DFT results

When rhombohedral LaYCoNiSe6 [R3, rhombohedral] is calculated with LDA, the computed VBM–CBM gap is 0.0 eV.
We ran HSEsol on tetragonal Hf4ZrN4 [I4/m, tetragonal] and found that its computed VBM–CBM gap is 0.0 eV.